SiO2 in Ibam, No. 72, Cu_Si defect (site 1 of 2), 1 out of 12 by r2SCAN+D3(BJ)-ATM => theoretical largest energy gap near the Fermi level 5.000 eV, theoretical occupied-unoccupied gap 0.703 eV [experiment: undoped SiO2 (phase not stated): band gap 9.0 eV (indirect)]
KMnF4 in P21/c, No. 14, O_i^{×} defect, 24 atoms per supercell, pure elements as reference by GGA-PBEsol => defect formation energy 2.33 eV
CdI2-type SiS2 in P-3m1, Cu substituting for Si, 1 in 9 by DFT-LDA (remark: doubtful: it includes the strain energy of another functional's geometry) => energy of substitution 2.29 eV
ordered Ta0.5Nb0.5C in I41/amd, No. 141, (101) surface, film thickness 8.0 Å by GGA-PBEsol => E_vac − E_F 3.71 eV
Mg3RhAg in Cmcm, No. 63, C_i^{×} defect, 30 atoms per supercell, pure elements as reference by SCAN (remark: doubtful: it includes the strain energy of another functional's geometry) => defect formation energy 1.52 eV
MgLa2Pd2 in P4/mbm, neutral La vacancy, 30-atom cell by GGA-PBEsol => mean density of states in a window of roughly ±0.4 eV centred on E_F 0.662 states/eV per atom
Co3PdNi2 in P-6m2, No. 187 by GGA-PBEsol (remark: without LO-TO splitting) => maximum zone-center phonon frequency (no LO-TO splitting) 303 1/cm
TaMn4Zn in F-43m, No. 216 by SCAN+rVV10 => mean density of states in a window of roughly ±0.4 eV centred on E_F 0.894 states/eV per atom, spin polarization near the Fermi level 41.78 %
NaAg2Cl3 in I4/mmm, No. 139, (100) surface, film thickness 7.8 Å by HSE => ionization potential (IP) 6.40 eV
Co3BSn in Pm-3m, No. 221 by r²SCAN => a 3.831 Å, ρ 9.048 g/cc, average distance from each atom to its closest neighbor 2.074 Å, mean B–neighbor distance (6 nearest neighbors) 1.915 Å
V4W in R-3m by GGA-PBEsol => lowest optical phonon frequency at Γ (imaginary shown as negative) 185.3 1/cm
Hf2Mn3Fe, (10-10) slab, about 12 Å thick, orientation given in the ordered crystal's axes, with chromium in place of the outermost manganese by GGA-PBEsol (remark: doubtful) => average distance from each atom to its closest neighbor 2.455 Å, thickness between the outermost atoms 11.08 Å, substituent–host nearest-neighbor distance in the film 2.184 Å
AgInSe2 in Pna21, No. 33, (100) surface, film thickness 14.6 Å by GGA-PBEsol => E_surf 0.30 J/m^2
AlCl3 in R-3 by r2SCAN+D3(BJ) => formation energy from the elements -1.83 eV per atom [experiment: AlCl3 (C2/m): formation enthalpy -704.2 kJ/mol (298.15 K)]
CdGeO3 perovskite, (100) surface, film thickness 10.6 Å by GGA-PBEsol (remark: doubtful: the cells may differ in a second way, such as a distortion that only some of them made, so their differences needn't come from the stated change) => E_surf 0.94 J/m^2
La2Pt2SbP in P3m1, No. 156, (11-20) surface, film thickness 6.6 Å by GGA-PBEsol => electron affinity 3.74 eV
Cd2BiAsO6 in Cmc21, No. 36, V_O^{×} defect (site 2 of 4), 40-atom supercell by HSE => theoretical largest energy gap near the Fermi level 3.243 eV, theoretical occupied-unoccupied gap 3.243 eV
Ru4Rh3 in P63/m, No. 176 by PET-OMat-S (machine-learned potential) => elastic constant C44 115.3 GPa, Poisson's ratio from the Hill-averaged bulk and shear moduli 0.280, longitudinal acoustic velocity (polycrystalline average) 6.159 km s⁻¹, aggregate shear-wave velocity V_S 3.406 km s⁻¹, elastic-constant Debye temperature T_D 470.1 K
Hf2Ti2BiSb in I4mm, No. 107, In_Sb defect, 1 out of 5 by r2SCAN-L (remark: doubtful: it includes the strain energy of another functional's geometry) => energy of substitution 1.15 eV
InGa2AlSe6 in C2/c by HSE12 => theoretical smallest direct gap 1.337 eV
Co2NiAl4 in R3m, No. 160, (11-20) surface, film thickness 6.8 Å by HSE => E_vac − E_F 4.20 eV
Mg2TeO5 in C2/c, Zn substituting for Mg, 1 in 12 by HSE => theoretical largest energy gap near the Fermi level 4.396 eV, theoretical occupied-unoccupied gap 4.396 eV
Ta3NbW2Ru2 in Pmm2, No. 25 by r²SCAN => a 3.191 Å, unit-cell edge length b 6.384 Å, lattice constant c 6.395 Å
Pt5AgSi in P4/mmm, No. 123, As_Si defect, 1 out of 4 by optB88-vdW => mean density of states in a window of roughly ±0.4 eV centred on E_F 0.728 states/eV per atom